Calculated properties

The (11-20) face of CoNi in R-3m (t_film = 7.3 Å) was studied in PET-OMat-S (machine-learned potential), where its specific surface energy equals 2.45 J/m².